Computed values

crystal	system	theory	remark	shortest bond length O-Ru [Å]	longest bond length O-Ru [Å]	bond length O-Ru (to the adsorbate) [Å]
(0001) face of ruthenium with 25% of its hcp hollows filled by oxygen in a 2×2 superstructure	surface O atom (bonded to 3 Ru, and to Ru of the adsorbate; 0.1 Å above the adsorbate-free surface's top heavy atom) beside reacted (benzene)(1,3-cyclohexadiene)ruthenium (split into C6H8Ru (on O and Ru) and C6H6 (with no bond to the surface)), adsorbate coverage of 0.99 per nm²	r²SCAN+rVV10	other products may be lower	2.03	2.16	2.10